First-principles data

formula, symmetry, method, remark, result
Sc5In4Ga, P4/mmm, r²SCAN, -, magnetization M 0.00 μB/atom
Ir2CuZn, C2/m, r²SCAN, -, elastic modulus c46 25.9 GPa
PbErInCl6, P-31c, r2SCAN+rVV10 shifted to the HSE06 gap, -, "refractive index for 589 nm light polarised normal to the c axis 1.98; n (E ∥ c, λ = 589 nm) 1.93"
ordered Na0.5Li0.5PdF3, R3, r2SCAN shifted to the HSE06 gap, -, "refractive index for 589 nm light polarised normal to the c axis 1.79; n (E ∥ c, λ = 589 nm) 1.83"
MgBa2AsP, Cmc2_1, r2SCAN+rVV10, -, elastic modulus c11 82.8 GPa; elastic modulus c12 23.1 GPa; elastic modulus c13 25.6 GPa; elastic modulus c22 62.6 GPa; elastic modulus c23 31.9 GPa; elastic modulus c33 57.2 GPa
ScRuIrAl, F-43m, r²SCAN, "metallic, and in good metals electrons carry most of the heat", B/G 2.23; longitudinal sound velocity vL 5.54 km s⁻¹; sound velocity vT (shear mode) 2.94 km s⁻¹; average acoustic velocity 3.28 km s⁻¹; θD 398 K; minimum phonon thermal conductivity 1.1 W m-1 K-1
La6Ge2VS14, P3, HSE, -, theoretical direct band gap 2.23 eV
AgMnZr2, P4/mmm, r²SCAN, -, magnitude of the Mn quadrupole coupling constant 14.5 MHz; highest nuclear quadrupole resonance frequency of manganese 4.35 MHz; electric field gradient (EFG) Vzz at silver nuclei -6.96 ×10²¹ V/m²; silver electric field gradient (EFG) asymmetry parameter 0.00